Simulation summary

transition-state theory on rev-vdW-DF2//r²SCAN+rVV10 predicts that the etch step (*Si)(*SiH)2SiH + H2(g) → (*Si)(*SiH)SiH2 + *SiH2 (H2 breaking the Si-Si chain bond) on Si(110), with one H on each top Si atom (1.25 nm² cell) (remark: r2SCAN+rVV10 missed its lab check on barriers) has a common logarithm of the rate in s⁻¹ per empty site for crossing the barrier from the gas at 1 Torr and 25 °C of -42.7, a common logarithm of the rate in s⁻¹ per empty site for crossing the barrier from the gas at 1 Torr and 250 °C of -22.5 and a common logarithm of the rate in s⁻¹ per empty site for crossing the barrier from the gas at 1 Torr and 600 °C of -11.7.
r²SCAN gives a B substitutional on Te (BTe) in α-tellurium dioxide (remark: this charge state isn't settled) a shortest B–O separation, defect charge +1 of 1.35 Å, a distance of the B atom from the lattice site, charge +1 of 0.81 Å, a shortest B–O separation, defect charge -1 of 1.35 Å, a distance of the B atom from the lattice site, charge -1 of 1.34 Å, a shortest B–O separation, defect charge -3 of 1.37 Å and a distance of the B atom from the lattice site, charge -3 of 1.35 Å.
ωB97X-D3(BJ) gives gaseous SiCl3(NH2)⁻ (doublet, anion of: aminotrichlorosilane) a shortest center-to-ligand Si-Cl distance of 2.145 Å, a longest Si–Cl distance from the central atom to a ligand of 2.272 Å, a distance between the silicon and nitrogen atoms of 1.729 Å, a narrowest Cl–Si–Cl angle of 97 deg, a ∠(Cl–Si–Cl)_max of 162 deg and a minimum bond angle θ(Cl–Si–N) of 93 deg.
ωB97M-V//ωB97X-D3(BJ) predicts that the gas-phase dissociation Rh(cod)⁻ → Rh⁻ + cod (cod: 1,5-cyclooctadiene) (remark: not checked against measurements; a ground state's spin is unsure; an atom's spin-orbit lowering may be too small) has a dissociation energy D_0 of 1.76 eV.